DFT results

crystal; space group; system; functional; remark; result
sulvanite-type copper tantalum telluride; -; H interstitial (H_i); r²SCAN+rVV10, against HSE06's band edges; -; "donor energy level below the bottom of the conduction band 1.19 eV; EA − EV 0.90 eV; deepest defect transition level, from the nearer of the VBM and CBM 0.82 eV"
Ca3(PO4)2; R-3m; interstitial Cu; r²SCAN, against HSE06's band edges; -; "donor energy level below the bottom of the conduction band 2.13 eV; EA − EV 5.35 eV; deepest defect transition level, from the nearer of the VBM and CBM 2.13 eV"
CuHg2AlTe4; I-4; H interstitial (H_i); r²SCAN+rVV10, against HSE06's band edges; -; "donor energy level below the bottom of the conduction band 0.33 eV; EA − EV 0.69 eV; deepest defect transition level, from the nearer of the VBM and CBM 0.33 eV; ΔE_form(H_i, q = +1) at the VBM 1.19 eV"
Ge2P2Se6; R-3; H interstitial (H_i); r²SCAN+rVV10, against HSE06's band edges; -; "donor energy level below the bottom of the conduction band 1.24 eV; EA − EV 0.32 eV; deepest defect transition level, from the nearer of the VBM and CBM 0.32 eV; ΔE_form(H_i, q = +1) at the VBM 1.01 eV"
ZnSiN2; P-4m2; interstitial Cl; r²SCAN, against HSE06's band edges; -; "donor energy level below the bottom of the conduction band 1.42 eV; EA − EV 2.71 eV; deepest defect transition level, from the nearer of the VBM and CBM 1.42 eV"
tantalum borate; I41/a; F interstitial (F_i); r²SCAN, against HSE06's band edges; -; "donor energy level below the bottom of the conduction band 1.76 eV; EA − EV 2.95 eV; deepest defect transition level, from the nearer of the VBM and CBM 1.76 eV"
rock-salt MgSe; Fm-3m; interstitial H; r²SCAN+rVV10, against HSE06's band edges; -; "donor energy level below the bottom of the conduction band 0.74 eV; deepest defect transition level, from the nearer of the VBM and CBM 0.74 eV; ΔE_form(H_i, q = +1) at the VBM 0.71 eV"
Te2S; C2; H interstitial (H_i); r²SCAN+rVV10, against HSE06's band edges; -; "donor energy level below the bottom of the conduction band 0.27 eV; EA − EV 0.94 eV; deepest defect transition level, from the nearer of the VBM and CBM 0.27 eV; ΔE_form(H_i, q = +1) at the VBM 0.65 eV"
Ga3Al5Sb8; P-4; interstitial H; r²SCAN+rVV10, against HSE06's band edges; -; "donor energy level below the bottom of the conduction band 1.00 eV; EA − EV 0.43 eV; deepest defect transition level, from the nearer of the VBM and CBM 0.43 eV; ΔE_form(H_i, q = +1) at the VBM 1.48 eV"
RbSnBr2Cl; Pnma; interstitial H; r²SCAN, against HSE06's band edges; -; "donor energy level below the bottom of the conduction band 1.40 eV; EA − EV 0.32 eV; deepest defect transition level, from the nearer of the VBM and CBM 0.32 eV; ΔE_form(H_i, q = +1) at the VBM 1.13 eV"
Sr2ZnGe2OSe6; P-421m; As on Se's site; r²SCAN+rVV10, against HSE06's band edges; -; "donor energy level below the bottom of the conduction band 1.04 eV; EA − EV 1.67 eV; deepest defect transition level, from the nearer of the VBM and CBM 1.04 eV; E_peak of the acceptor emission 1.25 eV; classical capture barrier 0.93 eV"
ordered CdIn1.2Al0.8S4; I-4; Zn dopant on an In site (Zn_In); r²SCAN+rVV10, against HSE06's band edges; -; "donor energy level below the bottom of the conduction band 2.25 eV; depth of the impurity acceptor level above the top of the valence band 0.99 eV; deepest defect transition level, from the nearer of the VBM and CBM 0.99 eV"
BaDyCuSe3; Cmcm; H interstitial (H_i); r²SCAN+rVV10, against HSE06's band edges; 4f levels left out; "donor energy level below the bottom of the conduction band 0.55 eV; EA − EV 1.18 eV; deepest defect transition level, from the nearer of the VBM and CBM 0.55 eV"
beryllium silicon nitride; P41212; Ne interstitial (Ne_i); r²SCAN, against HSE06's band edges; -; "donor energy level below the bottom of the conduction band 5.38 eV; deepest defect transition level, from the nearer of the VBM and CBM 1.01 eV"
Cs2Cd3Te4; Ibam; Na on Cd's site; r²SCAN+rVV10, against HSE06's band edges; -; "donor energy level below the bottom of the conduction band 2.17 eV; depth of the impurity acceptor level above the top of the valence band 0.38 eV; deepest defect transition level, from the nearer of the VBM and CBM 0.38 eV"
Al2PI2Br; I-4; Te dopant on an I site (Te_I); r²SCAN, against HSE06's band edges; -; "donor energy level below the bottom of the conduction band 2.70 eV; EA − EV 1.03 eV; deepest defect transition level, from the nearer of the VBM and CBM 1.03 eV; defect-related photoluminescence (PL) peak energy 1.54 eV; classical capture barrier 1.59 eV"